the gas-phase dissociation GaH(NH2) → Ga(NH2) + H | ωB97M-V//ωB97X-D3(BJ) (remark: not checked against measurements) | bond dissociation energy at 0 K: 1.25 eV
gas-phase SO2 fragmenting into SO and atomic oxygen | ωB97M-V//ωB97X-D3(BJ) (remark: not checked against measurements) | bond dissociation energy at 0 K: 5.52 eV
the gas-phase dissociation Re(O)Me → ReMe + O | CCSD(T)//ωB97X-D3(BJ) (remark: not checked against measurements; some of this molecule's thresholds have a large triples correction; includes a large, rough spin-orbit shift) | bond dissociation energy at 0 K: 6.44 eV
dissociation of gaseous PbS into Pb and S atoms | CCSD(T)//ωB97X-D3(BJ) (remark: not checked against measurements; an atom's spin-orbit lowering may be too small) | bond dissociation energy at 0 K: 3.81 eV
gas-phase dissociation YCl2(SMe) → YCl2 + SMe | PBE0-D3(BJ)//ωB97X-D3(BJ) (remark: not checked against measurements) | bond dissociation energy at 0 K: 3.69 eV
the gas-phase dissociation NiF(dmamp) → Ni(dmamp) + F, dmamp: 1-dimethylamino-2-methyl-2-propoxo | B2GP-PLYP-D3(BJ)//ωB97X-D3(BJ) (remark: not checked against measurements; spin-contaminated; an electronic state is unsure) | bond dissociation energy at 0 K: 5.95 eV
gas-phase dissociation Si(vinyl)F2 → SiF2 + C2H3 | B2GP-PLYP-D3(BJ)//ωB97X-D3(BJ) (remark: not checked against measurements) | bond dissociation energy at 0 K: 2.15 eV
the gas-phase dissociation YCl3(C2H4) → YCl3 + C2H4 | ωB97M-V//ωB97X-D3(BJ) (remark: not checked against measurements) | bond dissociation energy at 0 K: 0.81 eV
gas-phase dissociation BF3(NHMe2) → BF3 + HNMe2 | CCSD(T)//ωB97X-D3(BJ) (remark: not checked against measurements) | bond dissociation energy at 0 K: 1.22 eV
gas-phase NFCl fragmenting into NF and atomic chlorine | ωB97M-V//ωB97X-D3(BJ) (remark: not checked against measurements) | bond dissociation energy at 0 K: 2.05 eV
gas-phase dissociation Al(iBu)Cl2 → Al(iBu)Cl + Cl | B2GP-PLYP-D3(BJ)//ωB97X-D3(BJ) (remark: not checked against measurements) | bond dissociation energy at 0 K: 5.03 eV
gas-phase AsO2(OH) fragmenting into AsO(OH) and atomic oxygen | ωB97M-V//ωB97X-D3(BJ) (remark: not checked against measurements) | bond dissociation energy at 0 K: 2.71 eV
gas-phase CBrI3 fragmenting into CBrI2 and atomic iodine | ωB97M-V//ωB97X-D3(BJ) (remark: not checked against measurements) | bond dissociation energy at 0 K: 1.56 eV
the gas-phase dissociation BF3(OMe2) → BF3 + Me2O | r2SCAN-D4//ωB97X-D3(BJ) (remark: not checked against measurements) | bond dissociation energy at 0 K: 0.61 eV
gas-phase dissociation TiCp2Cl → TiCpCl + Cp | ωB97M-V//ωB97X-D3(BJ) (remark: not checked against measurements) | bond dissociation energy at 0 K: 3.56 eV
the gas-phase dissociation AsO(OH) → AsO + OH | PBE0-D3(BJ)//ωB97X-D3(BJ) (remark: not checked against measurements) | bond dissociation energy at 0 K: 3.87 eV